First-principles data

formula & space group & functional & lightness (L*) & CIELAB red-green coordinate a* & yellowness (b*) & chroma in the CIE L*a*b* colour space \\
\hline
MgRh₂Si₂ & I4/mmm & DFT-r2SCAN & 80 & -2 & 5 & 6 \\
ScCmO4 & P4/mmm & DFT-r2SCAN & 55 & 2 & 13 & 13 \\
CrNiRhPt & Pmmm & DFT-r2SCAN & 85 & 0.00 & -2 & 2 \\
Sc₂MgPd₅ & Pbam & DFT-r2SCAN & 81 & -1 & 1 & 2 \\
BaPd₂In & R3̄m & DFT-r2SCAN & 74 & -1 & 3 & 3 \\
Sc₃Ni₂Ir & P4/mmm & DFT-r2SCAN & 68 & 9 & 5 & 11 \\
Sc₂Mg₂Ag₂CdTl & P4̄m2 & DFT-r2SCAN & 69 & 10 & -7 & 12 \\
LaYGe & I4/mmm & DFT-r2SCAN & 74 & 2 & 7 & 7 \\